DFT results

## 4H-SiC, Be-for-Si substitution, 4H polytype, charge -1, Cs symmetry, local vibrational mode: the highest of 3, in a phonon gap
DFT-r2SCAN results
mode KE fraction on one C at 1.83 Å from defect Be (higher of 2 values): 0.34
fractional contribution of the defect's beryllium atom to the kinetic energy of the mode: 0.31
squared amplitude of the normalised mass-weighted eigenvector on a C atom 1.83 Å from the defect Be, smaller of 2 such values: 0.17
tilt of the defect Be atom's oscillation direction away from the c-axis: 34 degrees